{"formula": "isolated neutral N–Sc diatomic system", "case": "lowest electronic state found", "xc": "scalar-relativistic r²SCAN", "ε_HOMO(R = 0.9 Å) [eV]": -2.39, "ε_HOMO(R = 1 Å) [eV]": -2.39, "ε_HOMO(R = 1.1 Å) [eV]": -2.49, "ε_HOMO(R = 1.2 Å) [eV]": -2.89, "ε_HOMO(R = 1.3 Å) [eV]": -3.22, "ε_HOMO(R = 1.4 Å) [eV]": -3.43}
{"formula": "an isolated pair of neutral Rb and Nb atoms", "case": "lowest electronic state found", "xc": "scalar-relativistic r²SCAN", "ε_HOMO(R = 1.3 Å) [eV]": -4.26, "ε_HOMO(R = 1.4 Å) [eV]": -4.08, "ε_HOMO(R = 1.5 Å) [eV]": -3.91, "ε_HOMO(R = 1.6 Å) [eV]": -3.60, "ε_HOMO(R = 1.8 Å) [eV]": -3.14, "ε_HOMO(R = 2 Å) [eV]": -2.88}
{"formula": "isolated neutral O–Ar diatomic system", "case": "lowest electronic state found", "xc": "scalar-relativistic r²SCAN", "ε_HOMO(R = 0.8 Å) [eV]": -4.71, "ε_HOMO(R = 0.9 Å) [eV]": -5.04, "ε_HOMO(R = 1 Å) [eV]": -5.48, "ε_HOMO(R = 1.1 Å) [eV]": -5.88, "ε_HOMO(R = 1.2 Å) [eV]": -6.17, "ε_HOMO(R = 1.3 Å) [eV]": -6.36}
{"formula": "an isolated pair of neutral Ca and Xe atoms", "case": "lowest electronic state found", "xc": "scalar-relativistic r²SCAN", "ε_HOMO(R = 2 Å) [eV]": -3.02, "ε_HOMO(R = 2.2 Å) [eV]": -3.04, "ε_HOMO(R = 2.4 Å) [eV]": -3.06, "ε_HOMO(R = 2.6 Å) [eV]": -3.10, "ε_HOMO(R = 2.8 Å) [eV]": -3.17, "ε_HOMO(R = 3 Å) [eV]": -3.25}